Q: What does r2SCAN on HSE06 geometries give for an interstitial Rh atom (Rh(i)) in wurtzite GaN (charge 0, spin 1/2, about C1 symmetry, nucleus: Ga with 4 N at 1.91 to 2.04 Å and 1 Rh at 2.50 Å, 2.5 Å from the atom with the most spin)?
A: The e²qQ/h for ⁶⁹Ga is -19.8 MHz and the integrated spin magnetization in the atom's Voronoi volume is 0.004 electrons.

Q: What does r2SCAN give for interfacial In at coincident Cu(111)/w-AlN(000-1) (N-terminated) (areal solute density 1/0.72 nm⁻², commensurate 13:9 surface cells, θ = 13.9°, ε(AlN) = -2.2%, -2.2%) (remark: not checked against measurements; an idealized interface, with no sites tried inside the AlN; the cell's two interfaces act on each other across the thin layer)?
A: The segregation energy at the preferred site with respect to the substitutional position in bulk Cu (negative = exothermic) is -1.00 eV.

Task: estimate the G0W0@ωB97X-D3(BJ)//ωB97X-D3(BJ) result for gaseous AlH2(NiPr2) (name: (diisopropylamido)dihydridoaluminium) (remark: not checked against measurements).
Answer: binding energy of occupied level 14 counted down from the HOMO, degenerate levels counted once 18.3 eV, binding energy of occupied level 15 counted down from the HOMO, degenerate levels counted once 19.8 eV, binding energy of occupied level 16 counted down from the HOMO, degenerate levels counted once 22.3 eV, binding energy of occupied level 17 counted down from the HOMO, degenerate levels counted once 23.1 eV, binding energy of occupied level 18 counted down from the HOMO, degenerate levels counted once 24.9 eV and binding energy of occupied level 19 counted down from the HOMO, degenerate levels counted once 27.4 eV

Task: estimate the ωB97M-V/C-PCM//B3LYP-D4 result for the aqueous cleavage of the Si-Si bond of SiHF-Si on an edge of a ten-atom cage cut from silicon and capped with H, as on a (100) face (a cluster model of silicon) by acid hydrolysis with H3O⁺ (3 added explicit waters, c(etchant) = 1 mol/L, direct no-adduct path instead of the lowest path located) (remark: this method missed its lab check; probably too high, as the hydronium must stay beside the bond).
Answer: Gibbs free energy barrier at 25 °C (largest rise from the reactants or any preceding minimum) 170.7 kJ mol⁻¹

Task: estimate the PBEsol result for randomly placed Si atoms on Al sites in RhAl (space group Pm-3m) (11.8 per 100 lattice sites, or 24% of the Al sites) (remark: a cell changed shape, which a film might not allow).
Answer: minimum Si–Si nearest-neighbor distance 2.89 angstrom, d_min(Si–Al) 2.77 angstrom, d_min(Si–Rh) 2.43 angstrom, minimum Al–Al nearest-neighbor distance 2.78 angstrom, d_min(Al–Rh) 2.50 angstrom and minimum Rh–Rh nearest-neighbor distance 2.73 angstrom

Task: estimate the LC-ωPBE-D3(BJ)/SMD//B3LYP-D4 result for the aqueous cleavage of the Ti-N bond of Ti(NH2)3-NHTi(NH2)3 (a cluster model of a nitrogen-rich nitride of Ti) by HO2⁻ (keeping its O-O bond) (pathway with the entering group first bound to the metal, at 1 M etchant with 3 more explicit waters) (remark: this method missed its lab check; the change with temperature is unreliable; the metal has fewer neighbors than in many solids, so may react far more easily than its film; the metal may hold too few waters; ωB97M-V's barriers on metals are below measured ones; forms with a further bridge, which can be much lower, were left out).
Answer: per-bond log10 TST rate (rate in s⁻¹) for 1 M etchant at T = 80 °C 6.0

Q: What does harmonic transition-state theory on optB88-vdW//rev-vdW-DF2 give for the loss of one H atom from adsorbed CH3CH(CH3)OH to the Mo(110) surface, leaving CH3CH(CH3)O* and H*, at a PF3 precoverage of 3.6 per nm² (simulation cell of 1.12 nm² in the surface plane) (remark: the same calculation in rev-vdW-DF2 missed its lab check on clean surfaces' barriers; any barrier to entering the layer is left out; may be too fast, as any rise to the separated fragments isn't counted)?
A: The log10 of the reactive sticking probability at 300 °C, assuming no blocking by the layer is 0.0.

Task: estimate the r2SCAN+rVV10 result for the etch step *OH + *OH → *O + H2O(g) (H2O forming from OH and a neighbouring OH; once the site has reacted with 2 HCl) on bare α-Al2O3(1-102) slab (periodic slab with a lateral area of 1.22 nm²) (remark: not checked against measurements; other bonds change too; the initial surface may have a lower form).
Answer: reaction energy (to the separated products, at the best site found) 2.90 eV

Q: What does TASK give for an O vacancy with added 2 Cl near the interface of SiO2 on Si(001) (model 2) (0.8 Å from interface 1 on the Si side) (remark: one site in one model; one charge is only metastable; the same calculation in HSE06 missed its lab check)?
A: The (+2/+1) charge transition level above the Si VBM is -0.22 eV.

Task: estimate the harmonic transition-state theory on rev-vdW-DF2 result for the reaction Rh(MeCp)(chd)* → Rh(cyclo[CH2CHCHCHCHCH])(MeCp)* + H* on Rh(111) (chd: 1,3-cyclohexadiene) (remark: this method missed its lab check on barriers; an adsorbate's ring lies on the surface, and has nearly left its metal).
Answer: log10 of the reverse rate constant in s⁻¹ at 300 °C, per site at unit coverages -13.0

Q: What does BEEF-vdW on rev-vdW-DF2 geometries give for an ordered monolayer of the phosphonic acid C10H6F17O3P (R-PO(OH)2 → RPO3H* + ½ H2, R = 1H,1H,2H,2H-perfluorodecyl) on Ti(0001) (clean surface) (remark: not checked against measurements; r2SCAN+rVV10's magnetism here may be an artefact; a small difference, which magnifies errors; at one density or more, a packing with broken molecules is lower, so the layer may not last; at one density or more, without spin, though the layer may be magnetic; at one density or more, a packing that reacted further is lower, so the layer may not last)?
A: The energy change per molecule added on taking the packing density from 2.69 to 3.37 per nm² (negative if energy is released) is -4.3 eV.

Q: What does r2SCAN+rVV10 give for single Sr atom on freestanding 1T-ZrS2 monolayer with one S vacancy in the top S layer (remark: this method missed its lab check)?
A: The E_ads at the most favorable site, referenced to the isolated atom, positive for binding is 3.82 eV, the saddle-point energy for passing through, measured from the free-atom limit is 0.02 eV, the most favorable site energy measured from bulk strontium is -1.84 eV, the transition-state energy for passing through the sheet, relative to bulk Sr is 2.00 eV, the energy of the lowest-energy site referenced to the adatom on the pristine sheet is 0.32 eV and the ΔETS for passing through the sheet (ref. adatom on pristine sheet) is 4.16 eV.